Hf5Au3 [P4/mmm] by MACE-MPA-0 (machine-learned potential) → lowest optical phonon frequency at Γ (imaginary shown as negative) 44.56 cm-1
Ti4Ru2NiAl9 [P4mm] by PET-OMat-S (machine-learned potential) → polycrystalline shear modulus in the Voigt-Reuss-Hill approximation 58.51 GPa, E_VRH 152.2 GPa, elastic stiffness coefficient c11 181.0 GPa, elastic stiffness coefficient c12 94.77 GPa, elastic stiffness coefficient c13 103.8 GPa, elastic stiffness coefficient c33 178.4 GPa
Fe4Co2SiGe [P-4m2], under +6.75% shear between [001] and [100] by r²SCAN → calculated E_g 0.00 eV
MnAl2Ge [Cmcm], spins ferromagnetic by MS1 (remark: doubtful) → formation energy per atom -0.13 eV/atom